Simulation summary

Within HSE06, Ga-site Tc in beta-gallia (C2/m) (charge +1, spin 3/2, on the Ga site with 6 O at a mean 2.00 Å, about Cs symmetry, nucleus: Ga with 4 O at 1.82 to 1.86 Å, 3.38 Å from the atom with the most spin, mean of 2 alike, the lower in isotropic coupling's size of 2 such) (remark: the isotropic part lacks core polarization) is found to have a smallest-magnitude principal value of the ⁶⁹Ga hyperfine tensor of 8.99 MHz, a gallium-69 hyperfine parameter along the principal axis of second-strongest coupling of 9.19 MHz and a largest-magnitude principal value of the ⁶⁹Ga hyperfine tensor of 12.3 MHz.